Calculated properties

Formula	Symmetry	System	Theory	Remark	Result
amorphous 2:1:1 indium-gallium-zinc oxide	-	In atom (neighbours O at 2.09, 2.12, 2.18 and 2.24 Å; H at 2.09 Å; nearest metal Zn at 3.11 Å; 2.09 Å from the defect) at an O vacancy with one H 2.0 Å away (charge 0; as H on metal; the missing O was bonded to 2 In and 2 Zn; the metals nearest to the vacant site are In at 2.1 Å, In at 2.2 Å, Zn at 2.2 Å, Zn at 2.4 Å and Zn at 3.4 Å)	r²SCAN	a learned potential made the glass; it may ionize in a larger cell; this form is never the stable one in HSE06	s-orbital spin population in the atom's PAW sphere 0.020 electrons; spin-up minus spin-down p occupancy of the atom's PAW sphere 0.021 electrons; local d spin magnetization in the PAW sphere 0.007 electrons
I transfer to the surface (MoI4* → MoI3* + I*) on the Si-terminated (112) slab of tetragonal MoSi2 with a preadsorbed Mo layer of 19.4 atoms nm⁻²	-	1.24 nm² surface supercell	harmonic transition-state theory on RPBE//rev-vdW-DF2	the surface itself rearranges; the layer rearranges into a lower form than its reference; an adsorbed state may be short-lived; it may split as it lands; the barrier may be too high, as the path starts above the reactants' lowest state; only an estimate, as no saddle converged; may be too fast, as any rise to the separated fragments isn't counted; further bonds break past the saddle	base-10 logarithm of the forward reaction rate constant in s⁻¹ at 200 °C 6.2; base-10 logarithm of the forward reaction rate constant in s⁻¹ at 300 °C 7.4; base-10 logarithm of the forward reaction rate constant in s⁻¹ at 400 °C 8.2
gas-phase EI fragmentation pathway Fe(CO)3(NH3) + e⁻ → [Fe(CO)3]⁺ + NH3 + 2e⁻	-	-	CCSD(T)//ωB97X-D3(BJ)	not checked against measurements; some of this molecule's thresholds have a large triples correction; spin-contaminated	thermodynamic threshold energy at 0 K 8.57 eV
W	Im-3m	random substitution of tungsten by zinc, defect-to-lattice-site ratio 12.0:100	GGA-PBEsol	-	N(E_F) 0.50 states/(eV atom)
cyclo[C(CH2)CHCHCHCH](ads) on Ir(100)	-	-	rev-vdW-DF2	this method missed its lab check	surface binding energy of the adsorbate, E_b (negative if bound) -4.34 eV; E_f (vs. CH4(g), H2(g)) 3.49 eV
single-layer PtSe2 stacked on polar single-layer In2Te3 with the α-In2Se3 structure	-	2×2 top layer, 30° interlayer rotation, √3×√3 polar bottom layer strained to fit, its intrinsic dipole pointing to PtSe2 above its fourfold side	r²SCAN+rVV10	not checked against measurements	valence band maximum relative to the vacuum above (at 0.40 of the way from Γ to K in the supercell's folded zone) -4.815 eV; layer 1 contribution to the VBM (layers counted from the bottom) 100 %; layer 2 contribution to the VBM (layers counted from the bottom) 0.00 %; conduction-band minimum referenced to the vacuum level above the slab, at M (folded supercell BZ) -4.392 eV; layer-resolved CBM weight (layer 1, numbered bottom to top) 6 %; layer-resolved CBM weight (layer 2, numbered bottom to top) 94 %
non-crystalline Ga2O3	-	13 non-hydroxyl O atoms (those within 4 Å of the defect) at interstitial H (charge +1; as a hydroxyl; nearest metals Ga at 2.5 Å, Ga at 2.5 Å, Ga at 2.8 Å, Ga at 2.9 Å and Ga at 3.2 Å)	r²SCAN	not checked against measurements; a learned potential made the glass; includes a lasting rearrangement of the glass; without the cell's charged background, about 0.2 eV higher per unit of positive charge	average initial-state O 1s core-level binding energy shift relative to the same atoms in the defect-free structure 0.08 eV
bare rutile GeO2(110)	-	ordered monolayer of the amine C18H39N (R-NH2 → RNH2*, R = octadecyl)	optB88-vdW on rev-vdW-DF2 geometries	not checked against measurements; sensitive to the slab's thickness; a small difference, which magnifies errors	reaction energy per additional molecule as coverage goes from 2.80 to 3.74 nm⁻² (negative if favourable) -2.7 eV